r²SCAN+rVV10 gives AlSiS3 (space group P-31m) a mean Al on-site force constant of 123 N/m, a mean Si on-site force constant of 331 N/m and a mean S on-site force constant of 160 N/m.

DFT (r2SCAN) gives Pt2Si (space group I4/mmm) an average linear TEC at T = 100 K of 5.2 ppm/°C, an average linear TEC at T = 200 K of 7.4 ppm/°C, an average linear TEC at T = 300 K of 8.2 ppm/°C, an average linear TEC at T = 400 K of 8.5 ppm/°C, an average linear TEC at T = 500 K of 8.7 ppm/°C and an average linear TEC at T = 700 K of 8.8 ppm/°C.